Formula, Space group, System, Theory, Remark, Result
Mg3N2, "R-3c, #167", P = 8 GPa, r²SCAN, without LO-TO splitting, highest zone-center phonon frequency 628 cm-1
Cu2ZnI4, "P-42m, #111", -, r²SCAN, -, volume 31.2 Å³/atom